Calculated properties

crystal  symmetry  system  functional  remark  substitution energy E$_{sub}$ [eV]
Ca$_2$LaNbO$_6$  R3  S$_\text{O}$ (next to 2 Ca, 1 La and 1 Nb), substitution level 1/18  rev-vdW-DF2  doubtful: it includes the strain energy of another functional's geometry  3.10